Computed values

formula; symmetry; case; method; remark; result; experimental value
rutile O2V; P42/mnm; (100) surface, t_film = 11.3 Å; PBE; -; work function 5.62 eV; O2V (P21/c): work function 4.81 eV
zirconium germanide (ZrGe); Fm-3m; -; PBEsol; -; "lattice constant a 5.412 Å; density 6.864 g/cm³; mean distance to the nearest neighbour 2.706 Å; shortest distance between two atoms 2.706 Å"; -
hafnium zirconium molybdenum carbide (HfZrMo2C4); C2/m; (010) surface, t_film = 7.9 Å; PET-MAD-S 1.6 (machine-learned potential); -; surface energy 3.05 J/m²; -
gamma-AlTi; P4/mmm; (110) surface, t_film = 6.0 Å; r²SCAN; -; work function 4.11 eV; -
Bi4I4SSe3; Pm; -; r²SCAN; doubtful: the cell and its end members may not have kept one structure; energy of mixing from BiSI and BiSeI in the Pnma structure 1.474 meV/atom; -
Ca9GeO3Sn2; P-3m1; -; revTPSS; doubtful: it includes the strain energy of another functional's geometry; energy of mixing from Ca3SnO and Ca3GeO in the Pm-3m structure 2.809 meV/atom; -
Hf2GeSiTe2; P-4m2; Ta substituting for Hf, 1 in 8; PBE; -; density of states within about 0.4 eV of the Fermi level 0.240 states/eV per atom; -
calcium magnesium hydride (CaMg3H8); Immm; -; PBEsol; -; mean distance from Ca to its 6 nearest neighbours 2.163 Å; -
CoNiB2; Pmc21; -; LDA; doubtful: it includes the strain energy of another functional's geometry; formation energy -0.35 eV per atom; -
yttrium scandium nitride (YSc2N3); Cmcm; Ge_{N} (next to 5 Sc and 1 Y), site fraction 1/12; PBE; -; calculated gap between filled and empty levels 0.000 eV; -
matlockite-type ClFSr; -; (100) surface, t_film = 4.2 Å; vdW-DF2; doubtful: it includes the strain energy of another functional's geometry; surface energy 0.45 J/m²; -
fluorite-type LuH2; Fm-3m; -; r2SCAN+D3(BJ); -; "density of states within about 0.2 eV of the Fermi level 0.183 states/eV per atom; mean Fermi velocity 7.644 10⁵ m/s"; -
tantalum molybdenum sulfide (TaMoS4); -; nanosheet; LDA; -; work function 6.18 eV; -
O3S2Sc4Se; C2; -; PBE; -; calculated band gap 1.08 eV; -
LaCuOS; P4/nmm; As substituting for S, 1 in 8; r²SCAN; -; "lattice constant a 3.984 Å; lattice constant c 8.594 Å; mean distance from the doped site to its 4 nearest neighbours 2.411 Å; change in volume per atom 1.165 %"; -
iron boride (FeB); Pnma; (001) surface, t_film = 5.9 Å; LDA; -; largest spin moment on one atom 1.729 μB; -
lanthanum manganese germanide (LaMn2Ge2); I4/mmm; V_{La}^{×}, periodic cell with 25 atoms; PBE; -; "mean outward shift of the defect site's first shell of neighbours -0.009 Å; largest shift of a host atom 0.048 Å"; -
lead silicide (PbSi5); P3m1; (11-20) surface, t_film = 6.0 Å; PBEsol; -; work function 4.72 eV; -
SC16 AsGa; Pa-3; -; r²SCAN; doubtful: it includes the strain energy of another functional's geometry; formation energy -0.29 eV per atom; AsGa (F-43m): formation enthalpy -71 kJ/mol, or -0.368 eV/atom (298 K)
Ga3AlN2P2; Cm; -; r²SCAN; -; "lattice constant a 11.60 Å; lattice constant b 3.517 Å; lattice constant c 6.102 Å; density 4.424 g/cm³; mean distance to the nearest neighbour 2.043 Å; β of the conventional cell 100.5 °"; -
TaPbSe2; P-6m2; W substituting for Ta, 25% W; SCAN; -; density of states within about 0.4 eV of the Fermi level 0.236 states/eV per atom; -
FeCo2Si6; P-3m1; -; PET-OMat-S (machine-learned potential); -; lowest optical phonon at the zone centre (negative if imaginary) 100.8 cm⁻¹; -
magnesium iron fluoride (MgFeF4); Cmmm; (100) surface, t_film = 10.0 Å; r²SCAN; -; electron affinity 4.37 eV; -
TaW intermetallic; Cmmm; (010) surface, t_film = 6.9 Å; PBE; -; surface energy 2.82 J/m²; -